DFT (PBEsol) gives a random distribution of Cl on the Si sublattice of orthorhombic TiSi₂ (Fddd, no. 70) (6.2 defects per 100 lattice sites, i.e. 9% of the Si sublattice) a closest Cl···Cl contact of 2.71 angstrom, a minimum interatomic distance r_min for Cl-Ti pairs of 2.34 angstrom, a minimum interatomic distance r_min for Cl-Si pairs of 2.57 angstrom, a closest Ti···Ti contact of 3.04 angstrom, a minimum interatomic distance r_min for Ti-Si pairs of 2.44 angstrom and a closest Si···Si contact of 2.33 angstrom.